DFT results

Within r2SCAN+rVV10, a single Co adatom on Sn-substituted Ta(110) (Sn in 1/4 of the top layer) (remark: functionals disagree on its spin; the added element's arrangement is assumed) is found to have a d(ad–Ta), shortest, most stable site of 2.44 angstrom, a Δz from the clean surface's topmost atom, at the most stable binding site of 1.28 angstrom, a net Bader charge at the lowest-energy adsorption site of -0.53 e and an absolute Hirshfeld spin moment of the adatom at its most stable site of 1.63 Bohr magnetons.

Within r2SCAN+rVV10, a single Cu adatom on 1 ML pseudomorphic Ta/W(110) (remark: the added element's arrangement is assumed) is found to have a d(ad–Ta), shortest, most stable site of 2.55 angstrom, a Δz from the clean surface's topmost atom, at the most stable binding site of 1.96 angstrom, a net Bader charge at the lowest-energy adsorption site of -0.41 e and an absolute Hirshfeld spin moment of the adatom at its most stable site of 0.00 Bohr magnetons.